First-principles data

The carbon-vacancy pair (C_{Si}–V_{O}) in quartz (silicon dioxide) (P3221, #154) (net spin 0 μB at charge 0 and 1 μB at charge -1, in a metastable form at charge -1) was studied in DD-r²SCAN (remark: from an extrapolated curve; such values missed their lab check), where its lattice relaxation energy in charge state -1, starting from the relaxed structure of charge state 0 equals 2.19 eV and its S_HR in charge state -1, from the geometry of charge state 0 equals 76.
Within HSE06//r²SCAN+rVV10, initially bare (110)-oriented GaAs after a surface uptake of 4.4 × 10¹⁴ HCl/cm² (1.35 nm² cell) (remark: r2SCAN+rVV10 missed its lab check on level shifts) is found to have a highest occupied state of the slab's upper half relative to the vacuum level of -6.47 eV and a CBM of the slab's upper half vs. vacuum of -4.46 eV.
A substitutional technetium impurity at the aluminum site (Tc_{Al}) in wurtzite aluminum nitride (net spin 0 μB at charge 0 and 1 μB at charge -1, in a metastable form at charge -1) was studied in DD-r²SCAN (remark: a lower electronic state was found; such values missed their lab check), where its full width at half maximum of the emission band at 0 K for electron capture at charge 0 equals 0.60 eV and its PL FWHM (0 K, hole capture, initial charge -1) equals 0.61 eV.
Within rev-vdW-DF2, the reaction CoH(PF3)4(g) + 2 SiH2Cl2(g) → CoSi2(s) + 4 PF3(g) + 1/2 H2(g) + 4 HCl(g) (remark: this method missed its lab check, putting depositions too far uphill) is found to have an electronic energy change of the reaction, ΔE of 3.48 eV, a reaction free energy at 200 °C with each gas at 1 bar of -0.59 eV, a reaction free energy at 300 °C with each gas at 1 bar of -1.36 eV and a reaction free energy at 400 °C with each gas at 1 bar of -2.12 eV.
An O atom (neighbours In at 2.12 Å (which has 4 O), In at 2.15 Å (5 O), Zn at 2.15 Å (4 O); 2.22 Å from the defect) at an O vacancy (charge +2; the missing O was bonded to 1 In, 1 Ga and 1 Zn; nearest metals In at 1.8 Å, Zn at 2.1 Å, Ga at 2.5 Å, Zn at 2.8 Å and Zn at 3.1 Å) in low-density a-InGaZnO4 model with ρ = 5.24 g·cm⁻³ (1 eV broadening, energy scale calibrated to ZnO's measured peak) was studied in LAK with a full core hole on r²SCAN geometries (remark: not checked against measurements; a learned potential made the glass; includes a lasting rearrangement of the glass), where its O K-edge absorption intensity at the top of peak 1 of 4 (as a cross section) equals 1.02 Mb, its O K-edge absorption cross section at the 2nd of 4 peaks equals 0.90 Mb, its photoabsorption cross-section σ at the 3rd of 4 O K-edge peaks equals 0.79 Mb and its σ_peak (O K-edge, peak 4 of 4) equals 0.48 Mb.
the reaction MoH2(EtCp)2* + O* → MoH2(EtCp)* + cyclo[C(CH2CH3)(O)CHCHCHCH]* on Mo(110) was studied in harmonic transition-state theory on optB88-vdW//rev-vdW-DF2 (remark: the same calculation in rev-vdW-DF2 missed its lab check on barriers; an adsorbate's ring lies on the surface, and has nearly left its metal; the saddle is only one stage's, and another may be higher; the barrier may be too low, as DFT didn't follow the whole path; DFT didn't follow the whole path), where its log10(k_f/s⁻¹) at 200 °C, per site at unit coverages equals -8.7, its log10(k_f/s⁻¹) at 300 °C, per site at unit coverages equals -5.0 and its log10(k_f/s⁻¹) at 400 °C, per site at unit coverages equals -2.4.
Within r2SCAN meta-GGA, a Ga atom (bonded to 4 O; 3.34 Å from the defect) at interstitial H (charge +1; as a hydroxyl; nearest metals Ga at 2.4 Å, Ga at 2.4 Å, Ga at 2.6 Å, Ga at 2.9 Å and Ga at 2.9 Å) in a-GaZnO (Ga:Zn = 2:1) (remark: not checked against measurements; a learned potential made the glass; includes a lasting rearrangement of the glass; without the cell's charged background, about 0.2 eV higher per unit of positive charge; with the core hole its sign may differ) is found to have an initial-state Ga 1s binding energy relative to the average for gallium in the defect-free film of -0.14 eV and an initial-state chemical shift of the Ga 1s XPS binding energy from the same atom's defect-free value of -0.14 eV.
gaseous Ti(NHMe)(NMe2)3 (name: tris(dimethylamido)(methylamido)titanium) was studied in binary-encounter-Bethe (BEB) theory on G0W0 levels//ωB97X-D3(BJ) (remark: not checked against measurements), where its total electron-impact ionization cross section at the peak equals 37.4 Å² and its electron energy at which the ionization cross section peaks equals 73 eV.
a Si vacancy near the SiO2/4H-SiC(1-100) interface (2.1 Å into the 4H-SiC from interface 2, at a site bonded to 4 C) was studied in HSE06 hybrid DFT (remark: one site in one model; the defect moves or rebonds away from this site; includes a wider rearrangement of the stack; this method missed its lab check; includes rebonding), where its ΔQ between the relaxed geometries of charge states 0 and -2 equals 15.7 amu^½ Å.
Within r²SCAN+rVV10, a neutral Bi atom on Si's site in H-covered Si(001)-2×1, strained by −1.5% in its plane (2.29 nm² cell) is found to have a mean distance from Bi in the second atomic layer to its bonded host neighbours of 2.71 Å, a mean Bi–host bond length at a layer-3 site between the dimer rows of 2.65 Å, a mean Bi–host bond length in the third atomic layer (under a dimer row) of 2.62 Å, a mean Bi–host bond distance at a fourth-layer site between the dimer rows of 2.64 Å, a mean bismuth–host bond length in the fourth atomic layer under a dimer row of 2.59 Å and an average Bi–host bond length for Bi in the sixth atomic layer of 2.61 Å.
Within r²SCAN+rVV10, polar orthorhombic HfO2 (space group Pca2_1) with 3.12% of the cations replaced by Al and 3.12% by P (stress-free, one quasi-random Hf30AlPO64 cell, uniform polarization reversal with the polar and spacer layers swapping roles) (remark: a more distorted form of the stress-free polar phase is lower; another path to the same state is lower) is found to have a saddle-point volume per cation site of 35.52 Å³ and a theoretical energy gap (at the transition state) of 4.85 eV.
the reaction 2 Co(CO)3(NO)(g) + SiHCl3(g) + 3 H2(g) → Co2Si(s) + 6 CO(g) + N2(g) + 3 HCl(g) + 2 H2O(g) was studied in ωB97M(2) with measured sublimation enthalpies and rev-vdW-DF2's formation energy of the solid (remark: the same calculation in ωB97M-V missed its lab check), where its heat of reaction at 298 K (ΔH) equals 2.55 eV.
Within r²SCAN+rVV10//rev-vdW-DF2, the surface dissociation step CH3C(CH3)NH* + * → CH3C(CH2)NH* + H* on Hf/N-terminated HfN(100) (remark: not checked against measurements) is found to have an energy of reaction with all species adsorbed separately of -0.50 eV.
Within DD-PBE0 on HSE06 geometries, a titanium interstitial defect (Ti_{i}) in diamond-cubic germanium (at the measured lattice, charge +1, spin 3/2, about Td symmetry, nucleus: Ge with 4 Ge at 2.45 Å, 8.49 Å from the atom with the most spin, mean of 12 alike) (remark: the isotropic part lacks core polarization) is found to have a ⁷³Ge isotropic HF parameter a of -0.56 MHz and an anisotropic ⁷³Ge hyperfine coupling constant b (A∥ = a + 2b) of 0.00 MHz.
Within HISS, a Si dangling bond (backed by three Si) with P in place of the Si near the interface of SiO2 on Si0.75Ge0.25(001) strained to Si (0.8 Å into the Si0.75Ge0.25 from interface 2) (remark: one site in one model; shallow levels aren't counted) is found to have a q (E_VBM ≤ E_F ≤ E_CBM, Si0.75Ge0.25) of 0.00 e.
The band of the antisymmetric N-H stretch of weakly hydrogen-bonded NH2 bonded to Si (mixed with the symmetric N-H stretch of hydrogen-bonded NH2 bonded to Si; one mode per cell) at the reacting site before the step N-H* + HfCl4 → N-HfCl3* + HCl on a-Si3N4 with NH2 and NH surface densities of 4.3 and 4.3 nm⁻² (1.2 nm² cell) was studied in r²SCAN+rVV10 (remark: one small patch, and a learned potential made the glass), where its average length of the stretching bonds equals 1.016 Å, its Cartesian IFC between the bonded atoms in the bond direction equals 39.9 eV/Å², its share of the assigned vibration in the band equals 50 % and its d(H···N) equals 2.34 Å.
Within ωB97M-V/SMD//B3LYP-D4, the aqueous hydrolysis intermediate for Si-O bond scission in the SiGe model cluster Si(GeH3)3-OH by H2O (3 further explicit waters, in pure water, associative path; at this point: adduct) is found to have a Wiberg bond order between the central Si and the leaving O of 0.47, an IAO charge on the central Si atom of 0.89 e and an IAO charge on the leaving O of -0.85 e.
a zero-bias junction of w-Al0.67Sc0.33N(0001) with Ti-terminated TiN(111) on both sides (8 cation planes thick, ordered alloy with zigzag chains of the rarer cation, rock-salt TiN strained to fit the film, abrupt single-domain model, with W in place of the metal of the electrode's first plane at its top interface, polarized toward the top interface) was studied in TASK on r²SCAN+rVV10 geometries (remark: the same calculation in HSE06 missed its lab check; the electrode is strained by up to 5.6%; an electrode reconstructed), where its φ_Bn at the interface where P points from the electrode into the film equals 0.94 eV, its electron injection barrier at the electrode to which the polarization points equals 1.82 eV, its p-type SBH (polarization away from the interface) equals 3.06 eV and its depth of the valence-band maximum below the electrode Fermi level (P toward the interface) equals 2.18 eV.
The beryllium-hydrogen pair (Be_{B}–H_{i}) in cubic boron arsenide (F-43m, #216) (in its lowest form at each charge) was studied in DD-r²SCAN (remark: the pair may not be bound; not checked against measurements), where its (0/2-) transition level above the valence band equals 1.49 eV, its pressure derivative of the (0/-2) level position above the valence-band maximum equals 8 meV/GPa and its shift per unit pressure of the (0/-2) trap depth measured from the conduction band edge, E_C − E_T equals -14 meV/GPa.
A selenium substitutional (Se_{C}) in diamond (carbon) (net spin 1 μB at charge +1 and 0 μB at charge 0) was studied in HISS (remark: such values missed their lab check), where its full width at half maximum of the emission band at 0 K for electron capture at charge +1 equals 0.34 eV and its PL FWHM (0 K, hole capture, initial charge 0) equals 0.36 eV.
An O atom (neighbours Ga at 1.84 Å (which has 4 O), Ga at 1.87 Å (4 O), Ga at 1.97 Å (5 O); 3.14 Å from the defect) at an O vacancy (charge +2; the missing O was bonded to 3 Ga; nearest metals Ga at 1.5 Å, Ga at 2.0 Å, Ga at 2.8 Å, Ga at 3.0 Å and Ga at 3.4 Å) in a-GaZnO (Ga:Zn = 5:1) (1 eV broadening, energy scale calibrated to ZnO's measured peak) was studied in LAK with a full core hole on r²SCAN geometries (remark: such values missed their lab check; a learned potential made the glass), where its rising-edge energy at 0.25 Mb in the O K-edge absorption spectrum equals 532.90 eV, its spectral centroid E_c of the oxygen K-edge absorption in the range 528 to 548 eV equals 538.80 eV, its energy position of peak 1 of 3 in the O K-edge X-ray absorption near-edge structure equals 534.5 eV, its position of the 2nd of 3 oxygen K-edge absorption peaks equals 536.3 eV and its energy of the 3rd of 3 peaks in the O K-edge XAS spectrum equals 537.8 eV.
ZrO2, tetragonal, S.G. P42/nmc, 6.25% of cation sites occupied by Sn (clamped to the polar phase's (001) plane at 0% biaxial strain, in its own lowest orientation, one quasi-random Zr30Sn2O64 cell) was studied in r2SCAN meta-GGA (remark: the same calculation in r2SCAN+rVV10 missed its lab check), where its mean static k value at fixed strain equals 66.0, its ε_⊥ at constant strain (4-fold axis in-plane) equals 99.2, its lowest principal clamped static permittivity ε^S equals 17.7, its intermediate principal static dielectric constant at constant strain equals 72.5 and its maximum principal value of the clamped static dielectric tensor (constant strain) equals 107.8.
Within PBEsol on HSE06 geometries, the niobium-sulfur pair (Nb_{Hf}–S_{O}) in monoclinic hafnia (P21/c, #14) (charge 0, spin 1/2, on the O site with 3 Hf at a mean 2.08 Å, about C1 symmetry, nucleus: Nb with 6 O at 2.09 to 2.23 Å and 1 S at 2.31 Å, part of the defect and with the most spin) (remark: transition-metal guests' couplings missed their lab check; the orbital term is left out, and may be large) is found to have an axial part (A∥ − A_iso)/2 of the niobium-93 hyperfine tensor of -77.6 MHz.
the reaction RhCp(CO)2* → RhCp(CO)* + CO* on Rh(211) precovered with 1.7 (Cp) per nm² (1.78 nm² cell) was studied in rev-vdW-DF2 (remark: this method missed its lab check on clean surfaces' barriers; the layer rearranges into a higher form than its reference, and a lower one may exist; an adsorbate's ring lies on the surface, and has nearly left its metal; the search may have missed a lower arrangement of the layer), where its activation energy from the adsorbed reactant equals 0.22 eV.